Formula	Space group	Functional	Result
silver iridium iodide (AgIrI4)	C2/m	r2SCAN+rVV10	computed smallest valence-to-conduction band separation at the same k-point 1.12 eV; bandgap calculated with spin–orbit coupling (SOC) 0.52 eV
barium palladium fluoride (BaPdF4)	I4/mcm	GW (G0W0 from r2SCAN)	computed smallest valence-to-conduction band separation at the same k-point 5.36 eV; Z_VBM 0.78; Z_CBM 0.78; bandgap calculated with spin–orbit coupling (SOC) 5.31 eV; computed smallest direct gap including spin–orbit coupling (SOC) 5.31 eV
rubidium barium magnesium hydride (Rb3BaMg2H9)	P-3m1	HSE06 hybrid DFT	computed smallest valence-to-conduction band separation at the same k-point 3.39 eV; bandgap calculated with spin–orbit coupling (SOC) 3.38 eV
sodium gallium neptunium oxide (NaGaNpO5)	C2/c	HSE06 hybrid DFT	computed smallest valence-to-conduction band separation at the same k-point 3.66 eV
potassium cadmium hafnium selenide (K2CdHfSe4)	P2/m	HSE06 hybrid DFT	computed smallest valence-to-conduction band separation at the same k-point 1.55 eV; bandgap calculated with spin–orbit coupling (SOC) 1.43 eV; computed smallest direct gap including spin–orbit coupling (SOC) 1.55 eV
Mn4SnH2Si4B2O18	P-1	HSE06 hybrid DFT	computed smallest valence-to-conduction band separation at the same k-point 4.63 eV; bandgap calculated with spin–orbit coupling (SOC) 4.54 eV
ordered MgTe0.25Se0.75	R3m	HSE06 hybrid DFT	computed smallest valence-to-conduction band separation at the same k-point 2.46 eV; bandgap calculated with spin–orbit coupling (SOC) 2.17 eV; computed smallest direct gap including spin–orbit coupling (SOC) 2.17 eV
magnesium manganese iodide (Mg2MnI6)	P-31m	r2SCAN+U+rVV10	computed smallest valence-to-conduction band separation at the same k-point 3.43 eV; bandgap calculated with spin–orbit coupling (SOC) 3.26 eV